Compound, Space group, System, Functional, Remark, Enthalpy relative to the rutile phase [meV atom⁻¹]
trigonal SiO₂, P3₂21, at 9 GPa, BKS (force field), -, 283.9
ZnF2, Fm-3m, at 2.5 GPa, PET-OMAD-S (machine-learned potential), -, 103.3
cubic TaO₂, Fm3̄m, at 6 GPa, WC, doubtful: it includes the strain energy of another functional's geometry, 188.1
RuO2, Fm-3m, at 3 GPa, WC, doubtful: it includes the strain energy of another functional's geometry, 142.7